DFT results

Within r2SCAN+U, FeO4P (space group C2/c) is found to have a density of 3.13 g/cm³ and an energy above competing phases of -22 meV/atom. In the lab, FeO4P (phase not stated) shows a density of 3.04 g/cm³.
Ba2O6PaSc (space group Fm-3m) was studied in r²SCAN, where its density equals 6.85 g/cm³, its energy above competing phases equals -64 meV/atom and its cohesive energy equals 6.80 eV/atom.
Mn3O5Si (space group C2/m) was studied in r2SCAN+U, where its density equals 3.67 g/cm³.
Within r²SCAN, LiHfZrN3 (space group R-3m) is found to have a density of 7.77 g/cm³.
TaV2H2 (space group P-6m2) was studied in r²SCAN, where its density equals 9.47 g/cm³, its energy above competing phases equals 70 meV/atom, its cohesive energy equals 4.54 eV/atom and its states at Fermi level equals 0.55 per eV per atom.
Co2O3 (space group C2/m) was studied in r2SCAN+rVV10, where its density equals 5.79 g/cm³, its energy above competing phases equals 115 meV/atom and its cohesive energy equals 4.98 eV/atom. As measured, Co2O3 (phase not stated) has a density of 5.18 g/cm³ (given as specific gravity).
Within r2SCAN+D4, F9SbXe (space group P1) is found to have a density of 4.16 g/cm³ and an energy above competing phases of 48 meV/atom. Experimentally, F9SbXe (monoclinic, P21/c) has a density of 3.92 g/cm³.
Within r2SCAN+U, LiBe2CrO4 (space group R3m) is found to have a density of 3.75 g/cm³ and an energy above competing phases of 52 meV/atom.
TiAs2S5 (space group C2/m) (no spin) was studied in vdW-DF-cx, where its density equals 3.61 g/cm³ and its states at Fermi level equals 0.048 per eV per atom.
AlBr7MgTl (space group P-3) was studied in r2SCAN+rVV10, where its density equals 4.47 g/cm³, its energy above competing phases equals 70 meV/atom and its cohesive energy equals 3.00 eV/atom.
CrO(SO4) (space group C2/c) was studied in r2SCAN+rVV10, where its density equals 3.46 g/cm³, its energy above competing phases equals 36 meV/atom, its cohesive energy equals 4.73 eV/atom and its states at Fermi level equals 0.06 per eV per atom.
Within r2SCAN+U, Cs4Ni3O7 (space group C2) is found to have a density of 4.85 g/cm³.
Within rev-vdW-DF2, defect chalcopyrite CdIn2Te4 is found to have a density of 5.69 g/cm³. As measured, it has a density of 5.9 g/cm³ (defect chalcopyrite).
AcBr3 (space group P63/m) was studied in r2SCAN+rVV10, where its density equals 5.81 g/cm³ and its energy above competing phases equals -432 meV/atom. As measured, AcBr3 (P63/m) has a density of 5.85 g/cm³ (printed as specific gravity).
Within r²SCAN, AsLuS (space group I4/mmm) is found to have a density of 7.93 g/cm³, a cohesive energy of 5.03 eV/atom and a states at Fermi level of 0.082 per eV per atom.
Within r²SCAN, BH4KO4 (space group I-4) is found to have a density of 2.02 g/cm³, an energy above competing phases of 8 meV/atom and a cohesive energy of 4.41 eV/atom.
FeO2Tl (space group I-4) was studied in r2SCAN+U, where its density equals 7.32 g/cm³.
Within GGA-PBE, mohite (Cu2S3Sn) is found to have a density of 4.60 g/cm³, an energy above competing phases of 18 meV/atom, a cohesive energy of 3.57 eV/atom and a states at Fermi level of 0.025 per eV per atom. In experiments on Cu2S3Sn (Cc), the density is 4.708 g/cm³ (monoclinic, single crystal, X-ray density).
MnO4V (space group P2_1/m) was studied in GGA-PBE, where its density equals 3.81 g/cm³, its energy above competing phases equals 13 meV/atom and its cohesive energy equals 5.68 eV/atom.
Within GGA-PBEsol, I2Pb6Te5 (space group C2/m) is found to have a density of 7.59 g/cm³.
CaSiSr (space group Pnma) was studied in r²SCAN, where its density equals 2.85 g/cm³, its energy above competing phases equals -19 meV/atom and its cohesive energy equals 3.40 eV/atom.
Ba2Mn3O2P2 (space group I4/mmm) was studied in r²SCAN, where its density equals 5.26 g/cm³, its energy above competing phases equals -1 meV/atom, its cohesive energy equals 4.58 eV/atom and its states at Fermi level equals 0.27 per eV per atom.
LiPbBr3 (space group R3c) was studied in r²SCAN, where its density equals 5.07 g/cm³, its energy above competing phases equals 19 meV/atom and its cohesive energy equals 3.00 eV/atom.
Within r²SCAN, Ba4Cu2InO10V (space group Fmm2) is found to have a density of 6.12 g/cm³, an energy above competing phases of 113 meV/atom and a cohesive energy of 5.13 eV/atom.
GaLi2Pd (space group F-43m) was studied in r²SCAN, where its density equals 5.71 g/cm³, its energy above competing phases equals -22 meV/atom, its cohesive energy equals 3.06 eV/atom and its states at Fermi level equals 0.34 per eV per atom.
U3Fe2Si7 (space group Cmmm) was studied in GGA-PBE, where its density equals 8.72 g/cm³, its energy above competing phases equals 0 meV/atom, its cohesive energy equals 5.50 eV/atom and its states at Fermi level equals 1.34 per eV per atom. In the lab, it shows a density of 8.6 g/cm³ (X-ray density, X-ray diffraction).
B2O7Si2 (space group C2) (spin-restricted) was studied in r²SCAN, where its density equals 2.57 g/cm³ and its cohesive energy equals 6.57 eV/atom.
Nb5VSn2 (space group P-4m2) (no spin) was studied in GGA-PBE, where its density equals 8.55 g/cm³, its cohesive energy equals 5.97 eV/atom and its states at Fermi level equals 1.83 per eV per atom.
Within r²SCAN, FeSiZr (space group Pnma) (spin-restricted) is found to have a density of 6.58 g/cm³, a cohesive energy of 5.63 eV/atom and a states at Fermi level of 0.325 per eV per atom.
CDy3Zn (space group Pm-3m) was studied in r2SCAN+rVV10, where its density equals 8.22 g/cm³ and its states at Fermi level equals 0.48 per eV per atom.
B2O5Si (space group C2) was studied in GGA-PBE, where its density equals 1.13 g/cm³ and its cohesive energy equals 6.60 eV/atom.
Within r2SCAN+rVV10, Au5Hg2P6 (space group C2/m) is found to have a density of 10.02 g/cm³, a cohesive energy of 3.34 eV/atom and a states at Fermi level of 0.24 per eV per atom.